Simulation summary

At the ωB97M-V//ωB97X-D3(BJ) level, the gas-phase dissociative ionization e⁻ + Mg(tBu)Cl → MgCl + tBu⁺ + 2 e⁻ (remark: not checked against measurements) shows a thermochemical onset at 0 K of 8.72 eV.